First-principles data

Within r²SCAN, N at an interstitial site adjacent to N at an interstitial site (N$_\text{i}$–N$_\text{i}$) in 4H-silicon carbide (P6$_{3}$mc, No. 186) (4H polytype, charge -2, Cs symmetry, local vibrational mode: the 6th highest of 6 found about its light atoms, in a phonon gap) (remark: its lab check passed, but had no case like this; further local modes may be missing) is found to have a harmonic isotopic shift on replacing both ¹⁴N atoms of the defect with ¹⁵N of -4.7 cm^-1. A Sn substitutional adjacent to N at an interstitial site (Sn$_\text{Si}$–N$_\text{i}$) in silicon-I (charge 0, Cs symmetry, local vibrational mode: the 2nd highest of 3) was studied in r²SCAN, where its harmonic wavenumber shift Δν for ¹⁵N-for-¹⁴N substitution at the defect's nitrogen atom equals -19.3 cm^-1 and its harmonic frequency shift on substituting ³⁰Si for ²⁸Si at a neighboring site 1.73 Å from the defect N atom equals -4.4 cm^-1.